CuAg3Hg2Sn2S4Se4 [P1]
functional: PBEsol
theoretical energy band gap: 0.0 eV

La3Y3P2S4 [Cm]
functional: PBEsol
enthalpy of formation: -2.0 eV/atom

LuLaO2 [R-3m], neutral O vacancy, 28-atom cell
functional: HSE06
density of states within about 0.4 eV of the Fermi energy: 0.172 states/eV per atom

Ba2MgF6 [P-3m1]
functional: optB88-vdW
theoretical energy band gap: 7.6 eV

BaGaSnSb3 [P2_1/m]
functional: TASK
density of states within about 0.4 eV of the Fermi energy: 0.150 states/eV per atom

Mo2PtC [P-3m1], N atom occupying a C lattice site, 1 in 9
functional: r2SCAN
substitutional energy: -0.4 eV

CdZn2SeTe2 [C222]
functional: HSE06
theoretical widest DOS gap near the Fermi level E_F: 0.755 eV
theoretical energy separation between the highest filled and lowest empty states: 0.755 eV

CdZn4S3Te2(010) slab [Imm2], 8.1 Å film
functional: r²SCAN+D3(BJ)
valence band maximum below the vacuum level: 5.1 eV